DFT results

According to r2SCAN, LaScIr4 (space group No. 216) has a principal EFG component Vzz at the La site of 0.00 ×10²¹ V/m² and a principal EFG component Vzz at the Sc site of 0.00 ×10²¹ V/m².

At the r2SCAN+U level, NaCe2Br6 (space group No. 162) shows a magnitude of the Br quadrupole coupling constant of 67.4 MHz and a highest nuclear quadrupole resonance frequency of bromine of 34.4 MHz.

According to r2SCAN+rVV10, Pd2AuTe4 (space group No. 12) has a colour parameter L* of 86, a CIE 1976 a* coordinate of -1, a yellowness (b*) of 7 and a colour coordinate C* (CIELAB) of 7.

According to r2SCAN, Ba4Pd2O (space group No. 139) (remark: metallic, and in good metals electrons carry most of the heat) has a ratio of bulk to shear moduli (K/G) of 2.50, a longitudinal sound velocity of 3.08 km/s, a shear wave velocity of 1.57 km/s, a vm of 1.76 km/s, a Debye temperature (ΘD) of 165 K and a κL,min of 0.34 W m⁻¹ K⁻¹.

According to r2SCAN+rVV10, Tl3YbCl6 (space group P21/c) has an Yb-projected spin moment magnitude from a calculation with spin-orbit coupling of 0.77 μB.

At the r2SCAN+rVV10 shifted to the HSE06 gap level, C10H10N4 (space group No. 2) shows an absorption threshold for vertical transitions at α = 1 μm⁻¹ of 3.49 eV, a theoretical blueshift of the absorption onset from the bandgap of 0.08 eV, an absorption threshold for vertical transitions at α = 10 μm⁻¹ of 3.74 eV, an α_dir(589 nm) of 0.00 per μm and a limiting efficiency of a 0.5-micrometre-thick solar cell based on the direct absorption spectrum of 1.3 %.

According to r2SCAN+rVV10, C13H14O5 (space group P21) has a ⟨q_Bader⟩(C) of 0.38 e, a ⟨q_Bader⟩(H) of 0.06 e and a ⟨q_Bader⟩(O) of -1.16 e.

At the r2SCAN+U shifted to the HSE06 gap level, SrBiCoRuO6 (space group No. 7) shows a refractive index at 589 nm at 50° to the c axis of 3.13, a refractive index at 589 nm for light polarized along b of 3.26 and an index of refraction at 589 nm along a principal axis tilted 16° from a of 3.30.

According to r2SCAN+rVV10, PtP2O6F2 (space group No. 147) has a DOS effective mass md* of the conduction band of 20 m0, a Nc at room temperature of 2.3e+21 cm^-3, an energy offset of the second conduction band from the first of 0.00 eV, a mh* of 9.7 m0, a valence band DOS mass of 19 m0 and an effective density of states in the valence band at room temperature of 2.1e+21 cm^-3.

At the HSE06 level, LaAg2Cl5 (space group No. 15) shows a theoretical band gap Eg of 4.19 eV.

At the r2SCAN level, CrP (space group P63/mmc) shows a g(EF) of 0.42 per eV per atom.

According to r2SCAN+U shifted to the HSE06 gap, CrPO4 (space group P-1) has an absorption threshold for vertical transitions at α = 1 μm⁻¹ of 3.87 eV, a theoretical blueshift of the absorption onset from the bandgap of 0.25 eV, an absorption threshold for vertical transitions at α = 10 μm⁻¹ of 5.23 eV, an α_dir(589 nm) of 0.00 per μm and a limiting efficiency of a 0.5-micrometre-thick solar cell based on the direct absorption spectrum of 0.2 %.